First-principles data

## Eu$_2$FeH$_6$ (space group Fm$\bar{3}$m), biaxially strained by -0.5% in the (001) plane
r²SCAN results
magnetic moment: 1.56 μB per atom

## Gd$_3$Te$_2$Se (space group P$\bar{3}$m1)
PBEsol results
remark: not the ground state
magnetic moment: 3.40 μB per atom

## Ba$_2$FeAgO$_6$ (space group Fm$\bar{3}$m)
AM05 results
remark: not the ground state
magnetic moment: 0.35 μB per atom

## ScMnNiPt (space group F-43m), on the lattice of ScMnRhPt
rMS-RPBEl results
magnetic moment: 1.22 μB per atom

## MnZn$_3$N (space group P4/mmm)
PBEsol+SOC results
magnetic moment: 0.57 μB per atom

## Co2FeAl (space group Fm-3m)
LDA (VWN) results
magnetic moment: 1.21 μB per atom
experiment: saturation moment per atom = 1.38 μB (at 4.2 or 5 K)

## Fe$_6$Co$_4$NiPt (space group C2/m)
LDA results
magnetic moment: 1.92 μB per atom

## Ta2AlCo5 (space group C222), +1.2% uniaxial strain along [100]
r²SCAN results
magnetic moment: 0.48 μB per atom

## Mn$_2$CdZnO$_4$ (space group I$\bar{4}$2m), lattice fixed to that of Mg$_2$CdZnO$_4$
PBEsol results
magnetic moment: 1.23 μB per atom

## CrFe$_4$Cu (space group F$\bar{4}$3m)
r²SCAN results
magnetic moment: 2.42 μB per atom

## TiAgCu (space group I4mm), on the lattice of ZrAgCu
AM05 results
magnetic moment: 0.13 μB per atom

## NiSnF$_6$ (space group R$\bar{3}$), -2% strain applied along the [0001] axis
DD-r2SCANH results
magnetic moment: 0.25 μB per atom

## Rb4RuO4 (space group C2/m), +1.12% shear strain between [100] and [010]
WC results
magnetic moment: 0.22 μB per atom

## InCrO$_2$ (space group R$\bar{3}$m)
r2SCAN+rVV10 results
magnetic moment: 0.75 μB per atom

## Pt7Ni2 (space group P-31m), +1.6% biaxial strain in the (11-20) plane
EV93 results
magnetic moment: 0.43 μB per atom

## MnGeO$_3$ (space group Pmma)
rVV10 results
remark: not the ground state
magnetic moment: 0.94 μB per atom